Computed values

butanal adsorbed on W(110), with half a layer of O in threefold hollows (2×1), coverage 0.88 per nm², intact by vdW-DF2 -> shortest interfacial O-W bond, adsorbate O to substrate W 2.10 angstrom